{"compound": "TaWC", "space_group": "P3m1, no. 156", "system": "neutral tungsten antisite on the tantalum site, 27-atom host supercell", "method": "r²SCAN+SOC", "density of states within about 0.4 eV of the Fermi level [states/eV per atom]": 0.356}
{"compound": "hexagonal FeSe", "space_group": "P63/mmc", "system": "As substituting for Se, 25% As", "method": "PBE+D2", "density of states within about 0.4 eV of the Fermi level [states/eV per atom]": 1.121, "spin polarisation near the Fermi level [%]": -45.57, "net spin moment of the cell [μB]": 9.063, "largest spin moment on one atom [μB]": 2.461}
{"compound": "TaNbC2", "space_group": "P-3m1, no. 164", "system": "bismuth at the niobium position, 1 out of 8", "method": "LAK", "density of states within about 0.4 eV of the Fermi level [states/eV per atom]": 0.314}
{"compound": "MgSnSb2", "space_group": "R3m, no. 160", "system": "neutral tin vacancy, 28-atom host supercell", "method": "r²SCAN+rVV10", "density of states within about 0.4 eV of the Fermi level [states/eV per atom]": 0.207}
{"compound": "FePdSn4", "space_group": "I422, no. 97", "method": "PBEsol", "density of states within about 0.4 eV of the Fermi level [states/eV per atom]": 0.586, "spin polarisation near the Fermi level [%]": -25.21, "largest spin moment on one atom [μB]": 1.459}
{"compound": "Ta2WPtSiGe3", "space_group": "Pm, no. 6", "method": "PBE", "density of states within about 0.4 eV of the Fermi level [states/eV per atom]": 0.617}
{"compound": "HfRu2IrO8", "space_group": "Immm, no. 71", "method": "PBE", "density of states within about 0.4 eV of the Fermi level [states/eV per atom]": 0.606}
{"compound": "MgAuGa", "space_group": "P31m, no. 157", "system": "silver at the gold position (next to 6 Ga and 3 Mg), 1 out of 9", "method": "PBEsol", "density of states within about 0.4 eV of the Fermi level [states/eV per atom]": 0.287}
{"compound": "α-titanium", "method": "r²SCAN", "density of states within about 0.4 eV of the Fermi level [states/eV per atom]": 1.069}
{"compound": "TiTa2NbAl12", "space_group": "Pmmm, no. 47", "system": "neutral niobium antisite on the aluminum site (site 5 of 6), 32-atom host supercell", "method": "PBE", "density of states within about 0.4 eV of the Fermi level [states/eV per atom]": 0.312}
{"compound": "D019 WIr3", "space_group": "P63/mmc", "system": "Re substituting for W, 1 in 6", "method": "PBEsol", "density of states within about 0.4 eV of the Fermi level [states/eV per atom]": 0.610}
{"compound": "Ga4Sb3P", "space_group": "P-43m", "system": "Cd substituting for Ga, 1 in 16", "method": "LDA", "density of states within about 0.4 eV of the Fermi level [states/eV per atom]": 0.198}